crystal & symmetry & system & theory & result \\
\hline
Berthollet's salt(100) slab & Pnma & 2 O termination above K & DFT (r2SCAN) & filled surface states above valence top 0.17 eV; tensile surface stress averaged over directions 0.3 N/m \\
LiYSiO4 & P21/c & (001) surface, ending in O over O and Li & DFT (r2SCAN) & filled surface states above valence top 1.16 eV; empty surface states below conduction bottom 0.64 eV; tensile surface stress averaged over directions 0.4 N/m \\
6H-zinc(II) sulfide(21-30) slab & - & ZnS termination above ZnS & DFT (r2SCAN) & filled surface states above valence top 1.06 eV; tensile surface stress averaged over directions 0.1 N/m \\
FeGa$_2$(PO$_4$)$_3$(10-1) slab & C2 & O termination above O and GaPO$_2$ & r²SCAN+U & filled surface states above valence top 0.18 eV; empty surface states below conduction bottom 0.69 eV; tensile surface stress averaged over directions 0.1 N/m \\